Simulation summary

We ran r2SCAN+U on a learned potential's paths on vacancy-mediated oxygen self-diffusion in orthorhombic yttrium nickelate (YNiO3) (Pnma) (path: the easiest that leads in all three directions) and found that its energy barrier for 3D migration is 1.01 eV.
When Br migration by the vacancy mechanism in SnBr2 (Pnma) (charge: -1, path: the easiest that leads in all three directions) is calculated with r2SCAN+rVV10 on a learned potential's paths, the energy barrier for 3D migration is 0.41 eV.
We ran r2SCAN+rVV10 on a learned potential's paths on Mg migration by the vacancy mechanism in wurtzite MgTe (P63mc) (charge: 2, path: the easiest that leads in all three directions) and found that its energy barrier for 3D migration is 1.01 eV.
When diffusion of interstitial oxygen in trigonal Ti6O (P-31c) (path: the easiest that leads in all three directions) is calculated with r2SCAN on a learned potential's paths, the energy barrier for 3D migration is 2.70 eV.
When vacancy-mediated oxygen self-diffusion in tetragonal Mg7NiO8 (P4/mmm) (ion charge: -2, path: the easiest that leads in all three directions) is calculated with r2SCAN+U on a learned potential's paths, the energy barrier for 3D migration is 2.54 eV.
We ran r2SCAN on a learned potential's paths on diffusion of interstitial ruthenium in tetragonal Nb2Ru5GaB2 (P4/mbm) (path: the easiest that leads in all three directions) and found that its energy barrier for 3D migration is 1.66 eV.
When diffusion of interstitial copper in monoclinic Cu2In2Se3S (C2) (ion charge: 1, path: the easiest that leads in all three directions) is calculated with r2SCAN on a learned potential's paths, the energy barrier for 3D migration is 0.18 eV.
We ran r2SCAN on a learned potential's paths on diffusion of interstitial calcium in antiperovskite Ca3BiN (Pm-3m) (ion charge: 2, path: the easiest that leads in all three directions) and found that its energy barrier for 3D migration is 0.75 eV.